Computed values

Compound & Symmetry & System & Theory & Remark & Result \\
\hline
amorphous In-Ga-Zn-O (In:Ga:Zn = 1:3:2) & - & O vacancy (charge +1; the missing O was bonded to 2 Ga and 1 Zn; nearest metals Ga at 1.9 Å, Ga at 1.9 Å, Zn at 2.8 Å, Ga at 3.2 Å and Ga at 3.3 Å) & LAK on r²SCAN geometries & not checked against measurements; a learned potential made the glass; this form is never the stable one in HSE06 & standard deviation σ of the entire In, Ga and H hyperfine pattern in ESR 47.3 mT; standard deviation of the full EPR spectrum due to In, Ga and H hyperfine splittings excluding the largest-contributing nucleus 23.9 mT; spin participation number divided by the number of atoms in the cell (N ≈ 170) 0.048 \\
a (110) superlattice of rutile TiO2 and HfO2 & - & 1 and 1 cation planes in turn, stress-free, space group Pm, the ideal rutile cell's axes a ≤ b & r²SCAN+rVV10 & this method missed its lab check; the cell is polar, so this may be a frozen ferroelectric's response; undoped rutile TiO2 comes out much too soft & soft phonon frequency for polarization along a 193 cm⁻¹; polar soft-mode frequency ω_SM along b 193 cm⁻¹; soft-mode frequency along the c axis 66 cm⁻¹; a-axis soft-mode contribution normalized to the a-axis ionic dielectric constant 0.48; ratio of the soft-mode dielectric strength to the ionic permittivity along b 0.48; relative contribution of the soft mode to the lattice dielectric constant along c 0.49 \\
surface reaction HI_ads + Cl_ads → HCl_ads + I_ads on Ru(0001) & - & - & optB88-vdW//rev-vdW-DF2 & not checked against measurements & ΔE_r (each adsorbed species calculated separately) -0.40 eV \\
anatase (TiO2) & - & fluorine in an interstitial position & G₀W₀@r²SCAN + r²SCAN relaxation energies & a lower state may be missing; a charge may not be stable; the carriers may be the host's own; the host's gap is unsure; the carriers probably lie mostly on the host's atoms; the guest may have taken a host atom's site; a doubtful quasiparticle; not converged with the cell's size; not checked against measurements & E(3+/2+) - E_VBM 0.06 eV \\
cyclo[CH2CH2CH2CHCH] adsorbed on the Si-terminated (112) surface of tetragonal MoSi2 & - & - & r²SCAN+rVV10//rev-vdW-DF2 & the same calculation in rev-vdW-DF2 missed its lab check & adsorption energy (negative values indicate binding) -1.55 eV; formation energy relative to CH4(g) and H2(g) 3.88 eV \\
monoclinic HfO2 & - & substitutional carbon on the oxygen site, 3-coordinate O site, mean O–Hf bond length 2.08 Å, spin-only moments 0 μB (charge +4) and 1 μB (charge +3), charge +3 in a higher-lying local minimum & r2SCAN meta-GGA & it has rearranged away from the named sites & ΔQ (+4/+3) 2.55 amu^½ Å; maximum ionic displacement between the +4 and +3 charge states 0.17 angstrom \\
amorphous InGaZnO4 (cooled at 3 K/ps) & - & metal with a share of the trapped electrons at interstitial H (charge -1; with two electrons trapped on metals) & HSE06 ΔSCF on r²SCAN geometries & not checked against measurements; a learned potential made the glass; some sites may ionize in a larger cell; some sites aren't minima in HSE06; most sites include a lasting rearrangement of the glass; most sites are probably less stable than at charge +1 & intersite spread in the chemical shift of the In 3d photoelectron binding energy (1σ, restricted to the 28 sites where that atom is In) 0.37 eV \\
4H-SiC & P63mc & vacancy of Si, in its lowest form at each charge & r2SCAN meta-GGA & the spin is unsure; not checked against measurements & E(0/1-) - E_VBM 0.90 eV; linear pressure coefficient of ε(0/-1) − E_VBM -6 meV/GPa; pressure coefficient of the (0/-1) transition level relative to the conduction band, as depth below the CBM 8 meV/GPa \\
wurtzite ZnO & P6_3mc, no. 186 & substitutional nitrogen on the oxygen site, charge +2, spin 1/2, about Cs symmetry, nucleus: Zn with 4 O at 1.92 to 2.00 Å, 2.68 Å from the atom with the most spin & r²SCAN on HSE06 geometries & this charge is never the stable one; the isotropic part lacks core polarization & isotropic hyperfine coupling constant of ⁶⁷Zn -6.35 MHz; ⁶⁷Zn anisotropic hyperfine constant b (A∥ = a + 2b) -0.58 MHz \\
pristine m-ZrO2(-111) & - & ordered monolayer of the thiol C12H10S (R-SH → RS* + H*, R = biphenyl-4-yl, H* on a surface anion), 2.25 × 10¹⁴ molecules/cm², 1 per cell & rev-vdW-DF2 & this kind of calculation missed its lab check; such changes were mostly too negative & work function shift relative to the uncoated surface, from the vacuum potential step in the absence of band bending -0.53 eV \\
non-crystalline In-Ga oxide of metal composition In:Ga = 3:1 & - & In atom (bonded to 6 O at 2.08 to 2.27 Å), quenched structure 3, no defects & r2SCAN meta-GGA & such values missed their lab check, which had only other elements; a learned potential made the glass & indium-115 quadrupolar coupling C_Q 181 MHz; quadrupole asymmetry parameter η 0.30 \\
BN & F-43m & 30° Shockley partial, Burgers vector 1/6⟨112⟩, line along ⟨110⟩, glide plane (111), core structure: shuffle set, without the glide set's core column, dipole array with cores 12 Å apart & HSE06 on r²SCAN geometries & the same calculation in r2SCAN missed its lab check & core energy relative to the lowest-energy core structure in r2SCAN, average of the B and N cores 0.981 eV/Å \\
SiH2Cl2 bound to hydroxylated α-Al2O3(0001), areal density of bridging OH 15.3/nm² & - & adsorbed as the whole molecule, 0.73 per square nanometre & HSE06-D3//r²SCAN+rVV10 & not checked against measurements; a bond of the surface opens & E_ads (negative for stable adsorption) -0.73 eV \\
gas-phase dissociation RhH2Cl⁺ (rearranged) → RhHCl⁺ (rearranged) + H & - & - & ωB97M-V//ωB97X-D3(BJ) & not checked against measurements; unsure, as CCSD(T) disagrees; a ground state's spin is unsure & ΔE of dissociation at 0 K 1.32 eV \\
oxygen vacancy in amorphous indium–zinc oxide (In:Zn atomic ratio 2:1) & - & E_F at the CBM, referenced to ½O2 & HISS & a learned potential made the glass; not checked against measurements; some of its traps are shallow in r2SCAN, and may ionise in a larger cell & site-to-site standard deviation of the formation energy in charge state 0 0.47 eV \\
ZB InP & - & substitutional tellurium on the phosphorus site, q = +1, n_def = 1 × 10²⁰ cm⁻³, no scattering by free carriers & PBEsol (partly with r²SCAN force constants) + T-matrix and Boltzmann transport & the same calculation in r2SCAN missed its lab check on dopants that give free carriers; the defect's scattering is probably a little low & mean phonon-defect scattering rate at 0.5 THz (force-constant perturbation only) 0.014 ns⁻¹; mean phonon-defect scattering rate at 1 THz (force-constant perturbation only) 0.59 ns⁻¹; mean phonon-defect scattering rate at 1.5 THz (force-constant perturbation only) 20 ns⁻¹; mean phonon-defect scattering rate at 2 THz (force-constant perturbation only) 25 ns⁻¹; mean phonon-defect scattering rate at 3 THz (force-constant perturbation only) 1.8 ns⁻¹ \\
CaCu5-type YCu5 & P6/mmm, no. 191 & - & PBEsol + Boltzmann transport & the same calculation in r2SCAN missed its lab check & electrical resistivity due to phonon scattering at 673 K, current along a 33.8 μΩ-cm; c-axis phonon-limited resistivity at 673 K 14.6 μΩ-cm; ρ_ph,avg at 673 K (average over directions) 23.5 μΩ-cm \\
monoclinic Ga2O3 & - & substitutional copper on the gallium site, minimum-energy configuration at every charge state & r2SCAN meta-GGA & the supercell may bias an open shell's anisotropy; not checked against measurements & change in formation energy per unit tensile biaxial strain in the (001) plane for charge state -1 with the Fermi level at the valence band maximum -52 meV/%; strain derivative of the defect formation energy under uniaxial tension along [100], charge state -1, Fermi level at the VBM 12 meV/% \\
the aqueous oxidation of the Si-Si bond of SiH2(OH)-SiH2CH3 (a cluster model of carbon-doped silicon) by HO2⁻ & - & 3 further explicit waters, etchant at 1 mol/L, multistep oxidation & LC-ωPBE-D3(BJ)/SMD//B3LYP-D4 & this method missed its lab check & Gibbs energy of activation at 25 °C taken as the largest increase from the reactants or any preceding minimum 59.6 kJ mol⁻¹; decadic logarithm of the Eyring–Polanyi rate per bond in s⁻¹ at 25 °C with etchant at 1 mol dm⁻³ 2.4 \\
amorphous In-Ga-Zn-O (In:Ga:Zn = 3:1:2) & - & Zn atom (neighbours O at 2.05, 2.11, 2.18, 2.23 and 2.26 Å; H at 1.80 Å; nearest metal Zn at 2.86 Å; 1.77 Å from the defect) at an O vacancy holding one H (charge +1; as H on metal; the missing O was bonded to 2 In and 2 Zn; nearest metals Zn at 1.8 Å, In at 2.1 Å, In at 2.5 Å, Zn at 2.6 Å and In at 3.1 Å) & r2SCAN meta-GGA & not checked against measurements; a learned potential made the glass; without the cell's charged background, about 0.2 eV higher per unit of positive charge; with the core hole its sign may differ & ΔE_B(Zn 1s, initial state) with respect to the pristine-film Zn average 0.51 eV; Zn 1s binding energy shift in the initial-state approximation, relative to the same atom without the defect 0.36 eV \\
Ag & Fm-3m & Zn on Ag's site & DFT (PBEsol) & this method missed its lab check & change in defect formation energy at -1.5% volumetric strain under hydrostatic deformation -28 meV; change in defect formation energy at +1.5% volumetric strain under hydrostatic deformation 26 meV; formation energy shift under -2% in-plane biaxial strain on (111) -60 meV; formation energy shift under +2% in-plane biaxial strain on (111) 27 meV; ΔE^f (σ ∥ [100], ε = -1%) -3 meV; ΔE^f (σ ∥ [100], ε = +1%) 1 meV \\
silver–barium neutral-atom pair in isolation & - & lowest-lying state found, central collision (b = 0), energy in the centre-of-mass frame & scalar-relativistic LDA & not checked against measurements & internuclear separation at closest approach for E = 1000 eV 0.727 angstrom; internuclear separation at closest approach for E = 3000 eV 0.526 angstrom \\
the gas-phase dissociative electron attachment e⁻ + Ir(Me-amd)(cod) → Ir(Me-amd)⁻ (rearranged) + cod & - & Me-amd: N,N'-dimethylacetamidinato, cod: 1,5-cyclooctadiene & r²SCAN-D4//ωB97X-D3(BJ) & not checked against measurements; includes a large, rough spin-orbit shift & thermochemical reaction threshold ΔE(0 K) 4.30 eV \\
gaseous As(NH2)3 & - & name: triaminoarsine & binary-encounter-Bethe (BEB) theory on Hartree-Fock orbitals with an ωB97M-V threshold & not checked against measurements & Maxwellian EII rate coefficient at kT_e = 2 eV 3.9e-16 m³/s; Maxwellian EII rate coefficient at kT_e = 3 eV 2.7e-15 m³/s; Maxwellian EII rate coefficient at kT_e = 5 eV 1.6e-14 m³/s; Maxwellian EII rate coefficient at kT_e = 10 eV 7.9e-14 m³/s \\